First-principles data

Q: What does optB88-vdW give for lithium tantalum sulfide (LiTa2S4) (P-3m1)?
A: The electronic DOS in a window of about ±0.2 eV centered on the Fermi energy is 0.389 states/eV per atom.

Task: estimate the LDA result for scandium indium nitride (ScInN2) (C2/m).
Answer: bulk modulus B 209 GPa

Task: estimate the HSE06 result for Cu3TaSeS3 (R3m) (remark: doubtful: it includes the strain energy of another functional's geometry).
Answer: mixing energy relative to Cu3TaS4 and Cu3TaSe4 in the P-43m structure -1.714 meV atom⁻¹

Task: estimate the PBE result for the (110) surface of zinc-blende GaP (F-43m) (7.8 Å film).
Answer: CBM depth below vacuum 4.08 eV
Measurements on it find an electron affinity of 3.45 eV (single crystal, (110) face, cleaved surface, approximate preliminary value, photoemission).

Task: estimate the LDA result for the Sn_Nb defect in scandium niobium iridium boride (ScNbIr6B) (F-43m) (1 in every 4 substituted) (remark: doubtful: it includes the strain energy of another functional's geometry).
Answer: substitutional energy 1.47 eV

Q: What does rev-vdW-DF2 give for cobalt chloride (CoCl3) (P63/mcm)?
A: The unit-cell edge length a is 5.904 Å, the cell parameter along the c axis is 5.607 Å, the calculated density is 3.244 g/cm3, the average nearest-neighbor distance is 2.239 Å and the average bond length from Cl to its 2 closest atoms is 2.239 Å.

Task: estimate the PBEsol result for the As_Se defect in HfSeTe (P3m1) (1 in every 9 substituted).
Answer: electronic DOS in a window of about ±0.4 eV centered on the Fermi energy 0.221 states/eV per atom

Q: What does PBE give for VCoCuAl intermetallic (P4mm)?
A: The average volume per atom is 12.4 Å3/atom.

Task: estimate the r2SCAN+D3(BJ) result for a sheet of H2CdO2 (P-3m1) (4 monolayers).
Answer: IP 4.48 eV

Q: What does PBE+D4 give for a (0001) film of Ag (thickness of about 7 Å, with substitution of the outermost Ag by In) (remark: doubtful)?
A: The electronic DOS in a window of about ±0.2 eV centered on the Fermi energy is 0.304 states/eV per atom.

Task: estimate the LDA result for a (11-20)-oriented surface of TiClF (P63/mmc) (t_film = 6.1 Å).
Answer: theoretical electronic band gap 0.00 eV

Q: What does r2SCAN give for a (1 1 1)-oriented surface of Te (Pm-3m) (t_film = 3.6 Å)?
A: The E_vac − E_F is 4.08 eV.
In the lab, Te (amorphous) shows a work function of 4.95 eV.